DFT results

At the r2SCAN level, orthorhombic CaLaPtZn (Amm2) shows a number of 3d electrons per zinc atom in filled states of 10 and an occupied Zn 3d band centre relative to E$_{F}$ of -7.44 eV.
According to r2SCAN shifted to the HSE06 gap+SOC, tetragonal RbPbI$_{2}$F (P4/mmm) has a computed absorption onset energy minus bandgap of 0.07 eV, an optical absorption edge at 10 μm⁻¹ (direct transitions only) of 2.34 eV, a linear absorption coefficient (direct transitions, 589 nm) of 6.7 per μm and a photovoltaic efficiency limit of a 0.5 μm film from direct optical transitions of 29.4 %.
According to r2SCAN, rhombohedral Rb$_{2}$BaCr$_{2}$O$_{8}$ (R$\bar{3}$m) has an electron effective mass of 4.60 m₀.
According to r2SCAN, Na3VOS3 (Cmc21) has a principal component of the electric field gradient at the vanadium site of 1.72 ×10²¹ V/m², an EFG asymmetry (V) of 0.60, a V quadrupolar coupling constant C$_{Q}$ (absolute value) of 2.16 MHz, a highest NQR transition frequency for V of 0.446 MHz, a principal component of the electric field gradient at the oxygen site of -0.45 ×10²¹ V/m² and an EFG asymmetry (O) of 0.66.